DFT results

| Compound | Space group | Case | Functional | Remark | Result |
|---|---|---|---|---|---|
| transition structure for formation of NbHF4 and SiH3SiH2F via gas-phase ligand exchange of NbF5 with Si2H6 | - | reaction path with 2S+1 = 1 | ωB97X-D3(BJ) | - | Nb···F separation in the bond undergoing cleavage 2.07 angstrom; bond order (Mayer) of the Nb–F bond undergoing cleavage 0.41; Si···H separation in the bond undergoing cleavage 1.70 angstrom; bond order (Mayer) of the Si–H bond undergoing cleavage 0.42; Nb-H distance (forming bond) 1.87 angstrom; Mayer bond index for the forming Nb-H bond 0.53 |
| In-doped polar orthorhombic ZrO2 (Pca2₁) with In on 12.5% of cation sites and charge-compensating vacancies on 3.12% of O sites | - | fully relaxed (zero stress), one Zr28In4O62 SQS realization, single ferroelectric domain, Voigt axes 1 ∥ long lattice vector and 3 ∥ P counted from fluorite | PBEsol | not checked against measurements | elastic constant C44 69 GPa; elastic constant C55 60 GPa; elastic constant C66 94 GPa |
| alpha-As2Se3 | - | chlorine interstitial (Cl(i)), using elemental reference phases for the atomic chemical potentials | HSE06 | a lower state may be missing; not checked against measurements | formation energy ΔE_f with the Fermi level at the center of the bandgap 0.73 eV; ground-state defect charge for E_F − E_V = E_g/2 -1 e; defect formation energy at the valence band maximum (q = +1) 0.10 eV; defect formation energy at the valence band maximum (q = -1) 1.75 eV |
| hydrogenated amorphous silicon carbonitride (SiCN:H) with 39% H (modelled as Si36N22C28H54) | - | reaction Si-C + H2 → Si-H + H-C of one molecule with one Si-C bond, at one 1.92 Å bond picked for a low transition state, with the attacked Si bonded to 2 N and 2 C, and the leaving C to 1 H and 3 Si at angles of 93°, 102° and 146° to the bond | r2SCAN on r2SCAN+rVV10 geometries | the same calculation in r2SCAN+rVV10 missed its lab check on reaction energies; the glass is a bond-switching model | product-state energy with the free molecule plus empty glass as the zero of energy (negative = more stable) -0.26 eV |
| Si dangling bond with two Si and one O back bonds near the Si(001)/Al2O3 interface | - | 0.6 Å into the Si from interface 1, the upper (001) face of Si against Al2O3, total charge 0, reaction: Si-H + H2O → Si-OH + H2 | r2SCAN + harmonic transition-state theory | one path at one site in one model; only H's modes are counted; no tunnelling; not checked against measurements | hydrogen-to-deuterium isotope effect on the forward reaction rate at 125 °C 2.2; hydrogen-to-deuterium isotope effect on the forward reaction rate at 400 °C 1.7; k_H/k_D for the reverse reaction at 125 °C 1.0; k_H/k_D for the reverse reaction at 400 °C 1.3 |
| interstitial H in amorphous In-Ga-Zn oxide (In:Ga:Zn = 2:2:1) | - | 168-atom sample no. 5 | HISS + transition-state theory with r2SCAN prefactors | a learned potential made the glass; the activation energy is too high, to judge by measurements | diffusion activation energy of the defect (charge state +1, 100–400 °C) 1.47 eV; log10 D_0 (cm²/s), q = +1, 100–400 °C -0.7 |
| α-Al2O3 | - | complex of nitrogen substituting for oxygen and a copper interstitial (N(O)–Cu(i)), ground-state configuration in each charge state | HSE06 | the supercell may bias an open shell's anisotropy; not checked against measurements | (+1/0) charge transition level above the VBM at -1.5% hydrostatic volume change 3.861 eV; (+1/0) charge transition level above the VBM at +1.5% hydrostatic volume change 3.836 eV; Fermi level above E_V at which the stable charge state changes between +1 and 0, with -2% biaxial strain in the (001) plane 3.900 eV; Fermi level above E_V at which the stable charge state changes between +1 and 0, with +2% biaxial strain in the (001) plane 3.560 eV; defect level E(+1/0) − E_v in the most stable orientation, uniaxially stressed along [100] to -1% strain 3.876 eV; defect level E(+1/0) − E_v in the most stable orientation, uniaxially stressed along [100] to +1% strain 3.807 eV |
| SiBCN glass (H atomic fraction 8%, model stoichiometry Si28B24N54C8H10) | - | reaction B-C + H2 → B-H + H-C of one molecule with one B-C bond, cleavage of one 1.64 Å bond selected for a low-lying TS, attacked B coordinated to 1 N and 2 C, departing C to 2 B and 2 Si at 91°, 117° and 121° relative to the cleaved bond | transition-state theory on r2SCAN+rVV10 | not checked against measurements; the glass is a bond-switching model; other bonds change too; no tunnelling or back reaction | log10 of the attempt frequency in s⁻¹ at 25 °C, including the zero-point energy factor 8.7; log10 of the attempt frequency in s⁻¹ at 400 °C, including the zero-point energy factor 9.1; log10 of the attempt frequency in s⁻¹ at 900 °C, including the zero-point energy factor 9.1 |
| native copper oxide, modeled as Cu2O(100) with 5.6 bridging OH groups per nm², versus SiOCH, modeled as methylated amorphous SiO2 with 2.8 Si-CH3 and 1.4 OH groups per nm² | - | initial uptake of bis(ethylcyclopentadienyl)ruthenium after the inhibitor butylphosphonic acid (100 Pa; a full layer wherever it stays), precursor partial pressure 10 Pa | transition-state theory on r2SCAN+rVV10 (no better than guessing on published processes) | this method missed its lab check on sticking probabilities; first steps on ideal surfaces, not a film's selectivity; one patch of a glass that a learned potential made; the slab may have a lower form; this approach missed its lab check on selectivity; uptake on oxidised Cu is rough | base-10 logarithm of the oxidized-Cu-to-SiOCH uptake rate ratio at 150 °C -79.7; base-10 logarithm of the oxidized-Cu-to-SiOCH uptake rate ratio at 250 °C -64.4; base-10 logarithm of the oxidized-Cu-to-SiOCH uptake rate ratio at 350 °C -53.9 |
| monoclinic HfO2 | P2_1/c | complex of a fluorine interstitial and a hydrogen interstitial (F(i)–H(i)), charge +1, spin 1/2, about C1 symmetry, nucleus: Hf with 7 O at 2.04 to 2.24 Å, 4.25 Å from the atom with the most spin | HSE06 | the isotropic part lacks core polarization | ¹⁷⁷Hf HFC principal value A_ii (lowest in magnitude) 8.23 MHz; intermediate-magnitude principal value of the ¹⁷⁷Hf hyperfine tensor 8.32 MHz; ¹⁷⁷Hf A-tensor eigenvalue of largest magnitude 16.1 MHz |
| chlorine segregated at the Ir(111)∥N-terminated wz-AlN(000-1) coincidence interface | - | minimum-energy interstitial site, 1 solute atom/0.77 nm², supercell matching 4:3 surface cells, rotation θ = 30°, ε(AlN) = 1%, 1% | r2SCAN | not checked against measurements; an idealized interface, with no sites tried inside the AlN | dopant or impurity segregation energy, bulk Ir substitutional site as zero (negative if trapped) -2.88 eV |
| Si interstitial inside the layer of free-standing monolayer 2H-WSe2 | - | - | HSE06 | the same atoms are lower as another defect; not checked against measurements | binding energy of the free neutral atom to the sheet (positive if bound) 0.83 eV |
| interstitial Cu in amorphous GeS2 | - | mean of per-cell minimum-energy sites | r2SCAN+rVV10 on r2SCAN geometries | not checked against measurements; a learned potential made the glass; the guest binds to a flaw of the glass in some cells; a charge between them is left out, as it didn't stay on the guest | (+1/-1) transition level above the valence band 0.61 eV |
| hydrogen-terminated 4H-SiC (0001) with bilayer-height steps | - | reaction H* + H* → H2(g) (recombinative desorption) at two neighbouring atoms of a step's edge (C-H and C-H), surface cell area 2.62 nm² | r2SCAN+rVV10 | the saddle covers only part of the step | TS distance between the two H atoms that become bonded 0.94 angstrom; transition-state interatomic distance of the C–H bond broken in the reaction, smaller of two values 1.35 angstrom; R(C-H) in the transition-state geometry, longer of the two bonds broken 3.90 angstrom; ν_i(TS), lower bound 1147 cm-1 |
| amorphous mixed oxide of indium, gallium and zinc in the atomic proportions 4:2:3 | - | Ga atom (bonded to 4 O at 1.80 to 1.94 Å), melt-quench model no. 3, without defects | r2SCAN with semicore states | such values missed their lab check; a learned potential made the glass | ⁷¹Ga NMR quadrupolar coupling parameter C_Q -24.5 MHz |
| reaction cyclo[C(CHC)CH(O)CHCCCH]* → cyclo[C(CH)CH(O)CHCCCH]* + C* on Ru(10-11) | - | - | harmonic transition-state theory on optB88-vdW//rev-vdW-DF2 | the same calculation in rev-vdW-DF2 missed its lab check on barriers | log10 of the rate constant of the forward reaction in s⁻¹ at 200 °C 0.5; log10 of the rate constant of the forward reaction in s⁻¹ at 300 °C 2.7; log10 of the rate constant of the forward reaction in s⁻¹ at 400 °C 4.2; log10 of the reverse rate constant in s⁻¹ at 300 °C, per site at unit coverages 0.0 |